Computed values

Compound	Case	Theory	Remark	Energy change on going from the flat-lying to the heaped or upright form [eV]
2-atom Sn cluster on the β-Si3N4(10-10) surface terminated by 4.5 NH2 and 4.5 NH per nm²	adsorption only, no surface reaction	HSE06+D3(BJ)//r2SCAN+rVV10	the same calculation in r2SCAN+rVV10 missed its lab check; may include a change of the surface itself	0.77
cluster of 5 Sn atoms on the bare GaAs(110) surface	adsorption only, no surface reaction	r2SCAN+rVV10	this method missed its lab check; the flat form isn't level	0.24